| formula | system | functional | remark | result |
|---|---|---|---|---|
| amorphous In-Ga-Zn oxide (In:Ga:Zn = 2:2:1) | O atom (bonded to 3 In at 2.04 to 2.08 Å), defect-free, quenched sample 3 | r²SCAN | such values missed their lab check; a learned potential made the glass | oxygen-17 quadrupolar coupling C_Q 4.84 MHz; quadrupolar asymmetry 0.56 |
| amorphous In-Zn oxide (In:Zn = 1:1) | O atom (bonded to 3 In; to 4 In without the defect; 1.36 Å from the defect) at interstitial H (charge +1; as a hydroxyl; nearest metals In at 2.6 Å, In at 2.6 Å, In at 2.7 Å, In at 2.8 Å and In at 2.8 Å) | LAK on r2SCAN geometries | such values missed their lab check; a learned potential made the glass; includes a lasting rearrangement of the glass | oxygen-17 quadrupolar coupling C_Q -3.35 MHz |
| amorphous InGaZnO4 quenched at 270 K/ps | O atom (bonded to 3 In and 1 Zn; 3.61 Å from the defect) at interstitial H (charge +1; as a hydroxyl; nearest metals Zn at 2.5 Å, Ga at 2.6 Å, In at 2.6 Å, Zn at 2.9 Å and In at 3.1 Å) | LAK on r2SCAN geometries | such values missed their lab check; a learned potential made the glass | oxygen-17 quadrupolar coupling C_Q 1.51 MHz |
| amorphous In-Ga oxide (In:Ga = 1:5) | O atom (bonded to 2 In and 2 Ga; 2.68 Å from the defect) at an O vacancy holding one H (charge +1; as H on metal; the missing O was bonded to 1 In and 2 Ga; nearest metals Ga at 1.8 Å, In at 2.2 Å, Ga at 2.3 Å, Ga at 3.4 Å and Ga at 3.7 Å) | LAK on r2SCAN geometries | such values missed their lab check; a learned potential made the glass | oxygen-17 quadrupolar coupling C_Q -3.05 MHz |
| amorphous In-Ga oxide (In:Ga = 3:1) | O atom (bonded to 4 In at 2.16 to 2.30 Å), defect-free, quenched sample 3 | HSE06 on r2SCAN geometries | such values missed their lab check; a learned potential made the glass | oxygen-17 quadrupolar coupling C_Q 1.63 MHz |
| amorphous multicomponent oxide with In, Ga and Zn cations in a mole ratio of 3:1:2 | O atom (bonded to 4 In; 3.50 Å from the defect) at an O vacancy (charge +2; the missing O was bonded to 3 In; nearest metals In at 2.1 Å, In at 2.2 Å, In at 2.6 Å, In at 2.7 Å and Zn at 3.6 Å) | r²SCAN | such values missed their lab check; a learned potential made the glass | oxygen-17 quadrupolar coupling C_Q -2.50 MHz; quadrupolar asymmetry 0.62 |
| amorphous In-Ga-Zn oxide (In:Ga:Zn = 5:1:3) | O atom (bonded to 2 In and 1 Ga; 3.04 Å from the defect) at interstitial H (charge -1; as a hydroxyl; nearest metals Ga at 2.4 Å, Ga at 2.5 Å, In at 2.6 Å, Zn at 3.0 Å and In at 3.1 Å) | HSE06 on r2SCAN geometries | such values missed their lab check; a learned potential made the glass; it may ionize in a larger cell; metals trap two of the electrons, and in HSE06 such forms are almost never as stable as charge +1; includes a lasting rearrangement of the glass | oxygen-17 quadrupolar coupling C_Q 5.70 MHz |
| amorphous multicomponent oxide with In, Ga and Zn cations in a mole ratio of 1:3:2 | O atom (bonded to 1 In, 2 Ga and 1 Zn; 3.82 Å from the defect) at interstitial H (charge +1; as a hydroxyl; nearest metals Ga at 2.4 Å, Zn at 2.6 Å, In at 2.6 Å, Ga at 2.7 Å and Zn at 2.9 Å) | r²SCAN | such values missed their lab check; a learned potential made the glass | oxygen-17 quadrupolar coupling C_Q -2.04 MHz; quadrupolar asymmetry 0.68 |
| amorphous multicomponent oxide with In, Ga and Zn cations in a mole ratio of 2:1:3 | O atom (bonded to 3 In and 1 Ga; 3.97 Å from the defect) at an O vacancy holding one H (charge +1; as H on metal; the missing O was bonded to 2 In and 1 Zn; nearest metals Zn at 1.8 Å, In at 2.0 Å, In at 2.3 Å, In at 3.3 Å and Zn at 3.5 Å) | LAK on r2SCAN geometries | such values missed their lab check; a learned potential made the glass | oxygen-17 quadrupolar coupling C_Q 2.41 MHz |
| amorphous multicomponent oxide with In, Ga and Zn cations in a mole ratio of 1:1:2 | O atom (bonded to 2 Ga and 1 Zn; 3.01 Å from the defect) at interstitial H (charge +1; as a hydroxyl; nearest metals Ga at 2.4 Å, Ga at 2.6 Å, In at 2.8 Å, Zn at 3.1 Å and In at 3.3 Å) | HSE06 on r2SCAN geometries | such values missed their lab check; a learned potential made the glass | oxygen-17 quadrupolar coupling C_Q 4.17 MHz |
| amorphous multicomponent oxide with In, Ga and Zn cations in a mole ratio of 4:2:3 | O atom (neighbours Ga at 1.81 Å (which has 4 O), Ga at 1.87 Å (4 O), Ga at 1.91 Å (4 O); 2.42 Å from the defect) at an O vacancy (charge +2; the missing O was bonded to 2 In and 2 Ga; nearest metals Ga at 2.3 Å, In at 2.3 Å, Ga at 2.6 Å, In at 2.6 Å and In at 3.4 Å) | r²SCAN | such values missed their lab check; a learned potential made the glass | oxygen-17 quadrupolar coupling C_Q 5.88 MHz; quadrupolar asymmetry 0.28 |
| a-Ga2O3 | O atom (bonded to 3 Ga at 1.85 to 2.01 Å) (the higher in coupling of 2 such), quenched structure 2, no defects | r2SCAN with semicore states | such values missed their lab check; a learned potential made the glass | oxygen-17 quadrupolar coupling C_Q 4.86 MHz |
| amorphous oxide of Ga and Zn in the atomic ratio 1:2 | O atom (bonded to 4 Zn; 3.81 Å from the defect) at interstitial H (charge -1; as a hydroxyl; nearest metals Ga at 2.3 Å, Zn at 2.4 Å, Ga at 2.7 Å, Ga at 2.8 Å and Zn at 2.9 Å) | LAK on r2SCAN geometries | such values missed their lab check; a learned potential made the glass; metals trap two of the electrons, and in HSE06 such forms are almost never as stable as charge +1 | oxygen-17 quadrupolar coupling C_Q -2.59 MHz |
| amorphous multicomponent oxide with In, Ga and Zn cations in a mole ratio of 2:1:1 | O atom (bonded to 2 In and 1 Ga at 1.93 to 2.07 Å), quenched structure 1, no defects | LAK on r2SCAN geometries | such values missed their lab check; a learned potential made the glass | oxygen-17 quadrupolar coupling C_Q 4.55 MHz |
| amorphous In-Ga-Zn oxide (In:Ga:Zn = 3:2:1) | O atom (bonded to 2 In and 1 Ga; 2.96 Å from the defect) at an O vacancy (charge 0; the missing O was bonded to 2 In, 1 Ga and 1 Zn; nearest metals Zn at 1.7 Å, Ga at 1.7 Å, In at 2.6 Å, In at 3.0 Å and In at 3.7 Å) | r²SCAN | such values missed their lab check; a learned potential made the glass | oxygen-17 quadrupolar coupling C_Q 4.72 MHz; quadrupolar asymmetry 0.73 |
| amorphous multicomponent oxide with In, Ga and Zn cations in a mole ratio of 2:1:2 | O atom (bonded to 2 In and 1 Zn at 1.96 to 2.05 Å), quenched structure 1, no defects | HSE06 on r2SCAN geometries | such values missed their lab check; a learned potential made the glass | oxygen-17 quadrupolar coupling C_Q -4.32 MHz |
| amorphous oxide of Ga and Zn in the atomic ratio 5:1 | O atom (bonded to 3 Ga; 3.15 Å from the defect) at an O vacancy (charge +2; the missing O was bonded to 4 Ga; nearest metals Ga at 1.9 Å, Ga at 2.1 Å, Ga at 2.2 Å, Ga at 2.4 Å and Ga at 3.6 Å) | r²SCAN | such values missed their lab check; a learned potential made the glass | oxygen-17 quadrupolar coupling C_Q 5.22 MHz; quadrupolar asymmetry 0.65 |
| amorphous multicomponent oxide with In, Ga and Zn cations in a mole ratio of 3:1:1 | O atom (bonded to 3 In; 3.01 Å from the defect) at an O vacancy holding two H (charge 0; as two H on metals; the missing O was bonded to 3 In; nearest metals In at 2.0 Å, In at 2.2 Å, In at 2.5 Å, Zn at 2.6 Å and In at 3.6 Å) | LAK on r2SCAN geometries | such values missed their lab check; a learned potential made the glass | oxygen-17 quadrupolar coupling C_Q 4.28 MHz |
| amorphous multicomponent oxide with In, Ga and Zn cations in a mole ratio of 4:1:1 | O atom (bonded to 3 In and 1 Zn at 1.90 to 2.38 Å), quenched structure 4, no defects | HSE06 on r2SCAN geometries | such values missed their lab check; a learned potential made the glass | oxygen-17 quadrupolar coupling C_Q -3.11 MHz |
| amorphous In-Ga-Zn oxide (In:Ga:Zn = 2:3:1) | O atom (bonded to 2 Ga and 1 Zn; 3.34 Å from the defect) at an O vacancy holding one H (charge +1; as H on metal; the missing O was bonded to 1 In, 2 Ga and 1 Zn; nearest metals Ga at 2.0 Å, Ga at 2.2 Å, Zn at 2.2 Å, In at 2.6 Å and Ga at 2.9 Å) | LAK on r2SCAN geometries | such values missed their lab check; a learned potential made the glass; includes a lasting rearrangement of the glass | oxygen-17 quadrupolar coupling C_Q 4.53 MHz |
| amorphous multicomponent oxide with In, Ga and Zn cations in a mole ratio of 1:2:1 | O atom (bonded to 1 In, 1 Ga and 1 Zn; to 1 In, 1 Ga and 2 Zn without the defect; 3.40 Å from the defect) at an O vacancy holding one H (charge -1; as H on metal; the missing O was bonded to 1 In and 2 Ga; nearest metals In at 1.6 Å, Ga at 1.7 Å, Ga at 2.0 Å, Zn at 3.4 Å and In at 3.8 Å) | LAK on r2SCAN geometries | such values missed their lab check; a learned potential made the glass; metals trap two of the electrons, and in HSE06 such forms are almost never as stable as charge +1 | oxygen-17 quadrupolar coupling C_Q 4.13 MHz |